Simulation summary

## δ-Sb2Te(01-12) surface, top layer Sb, then Sb and Te
r2SCAN+rVV10 results
surface energy γ: 0.47 J/m2

## Cu2MgO4 in I41/a
r2SCAN results
heat of formation: -1.28 eV atom⁻¹

## tilasite (CaMg(AsO4)F), (11-1) surface, top layer F, then Mg, from the bulk band edges
HSE06 results
conduction band minimum below the vacuum level: 1.87 eV

## sphalerite-type CdTe, I-vacancy pair (I_Te–V_Cd)
HSE06 results
metastable transition level ε(+/0) measured from the VBM: 0.43 eV
metastable transition level ε(+/0) measured down from the CBM: 1.08 eV
metastable transition level ε(0/-) measured from the VBM: 0.19 eV
metastable transition level ε(0/-) measured down from the CBM: 1.32 eV